First-principles data

compound & space group & system & method & result & experimental value \\
\hline
monoclinic InCa$_{2}$TeO$_{6}$ & P2$_{1}$/c & - & r²SCAN & total magnetic moment per atom 0.00 Bohr magnetons per atom & - \\
orthorhombic NbTiCsO$_{5}$ & Pnma & - & Slack's formula on r2SCAN+D3's elastic constants & κ$_{L}$ (Slack, 300 K) 2.2 W/mK & - \\
chalcopyrite copper aluminum diselenide & - & - & r²SCAN & density 4.77 g/cm^3; energy relative to competing phases -37 meV atom⁻¹; cohesive energy per atom 3.89 eV per atom & density = 4.7 g/cm³ (chalcopyrite) \\
trigonal Bi$_{2}$Sb & P$\bar{3}$m1 & - & r2SCAN+rVV10 & enthalpy of formation 0.06 eV per atom & - \\
orthorhombic Ti$_{7}$ScO$_{12}$ & Pca2$_{1}$ & (111) face & r²SCAN & γ$_{surf}$ 0.98 J m-2 & - \\
rhombohedral Ti$_{3}$AlSi$_{3}$O$_{12}$N & R3 & - & r²SCAN & enthalpy of formation -2.97 eV per atom & - \\
tetragonal NbZnLaCaN$_{4}$ & I$\bar{4}$ & - & r2SCAN with independent particles and HSE06's gap & Abbe number (ν$_{d}$) 14.1; spread in the absorption edge across light polarizations 0.05 eV; ε$_{∞}$ (IPA) 6.64; theoretical maximum solar cell efficiency for a film 500 nm thick 1.3 %; abs. coeff. (589 nm) 0.00 per μm & - \\
triclinic Re$_{4}$PS$_{8}$Br$_{2}$ & P$\bar{1}$ & - & r2SCAN+rVV10 & total magnetic moment per atom 0.00 Bohr magnetons per atom & - \\
hexagonal Nb$_{2}$TiInO$_{6}$ & P6$_{3}$/mcm & - & r²SCAN & rigidity modulus 94 GPa; Young's modulus E 237 GPa & - \\
hexagonal Mo$_{3}$CsS$_{3}$ & P6$_{3}$/m & - & r²SCAN & calculated band gap 0.00 eV & - \\
rhombohedral YTlTe$_{2}$ & R$\bar{3}$m & - & r2SCAN+rVV10 & volume per atom 34.3 Å³ per atom & - \\
cubic Mg$_{8}$Cs$_{2}$Te$_{9}$ & Pm$\bar{3}$m & - & r2SCAN+rVV10 & density 3.97 g/cm^3; energy relative to competing phases 52 meV atom⁻¹; cohesive energy per atom 3.10 eV per atom & - \\